| Formula | Symmetry | Theory | Result |
|---|---|---|---|
| monoclinic Mg3IrZn2 intermetallic | P2/m, #10 | r2SCAN meta-GGA | stiffness coefficient c46 0.1 GPa |
| hexagonal hafnium manganese silicide (HfMn6Si6) | P6/mmm, #191 | r2SCAN meta-GGA | Hf 5d PDOS at EF (states/eV/Hf atom) 0.29; Mn 3d PDOS at EF (states/eV/Mn atom) 0.30; Si 3p PDOS at EF (states/eV/Si atom) 0.077 |